When a single Mo adatom on the Ta_0.75Pb_0.25 top layer of Ta(110) is calculated with r2SCAN+rVV10 (remark: the added element's arrangement is assumed), the shortest interatomic distance to Ta at the top of the lowest hopping barrier is 2.27 angstrom, the adatom z coordinate at the saddle point of the easiest hop, with the clean surface's topmost atom at z = 0 is 0.97 angstrom, the Bader charge at the transition state of the lowest-barrier hop is -0.18 e and the abs(ms) of the adatom from Hirshfeld partitioning, saddle point of the lowest-barrier hop is 0.24 Bohr magnetons. When an isolated Co adatom on a pseudomorphic Ta monolayer on Mo(110) is calculated with r2SCAN+rVV10 (remark: functionals disagree on its spin; the added element's arrangement is assumed), the shortest adatom–Ta bond length at the global-minimum site is 2.46 angstrom, the elevation above the unadsorbed surface's outermost atom at the energetically lowest site is 1.83 angstrom, the q_Bader at the most stable adsorption site is -0.49 e and the absolute value of the Hirshfeld-projected spin moment on the adatom, most stable site is 1.76 Bohr magnetons. When an adsorbed Co monomer on clean θ-TaN(0001) (Ta-terminated) is calculated with rev-vdW-DF2 (remark: functionals disagree on its spin), the shortest interatomic distance to Ta at the top of the lowest hopping barrier is 2.37 angstrom, the adatom z coordinate at the saddle point of the easiest hop, with the clean surface's topmost atom at z = 0 is 1.81 angstrom, the Bader charge at the transition state of the lowest-barrier hop is -0.56 e and the abs(ms) of the adatom from Hirshfeld partitioning, saddle point of the lowest-barrier hop is 1.25 Bohr magnetons. We ran r2SCAN+rVV10 on Ru/Ta(2 ML)/W(110) (single adatom, pseudomorphic film) (remark: the added element's arrangement is assumed) and found that its shortest interatomic distance to Ta at the top of the lowest hopping barrier is 2.37 angstrom, its adatom z coordinate at the saddle point of the easiest hop, with the clean surface's topmost atom at z = 0 is 1.81 angstrom, its Bader charge at the transition state of the lowest-barrier hop is -0.85 e and its abs(ms) of the adatom from Hirshfeld partitioning, saddle point of the lowest-barrier hop is 0.00 Bohr magnetons.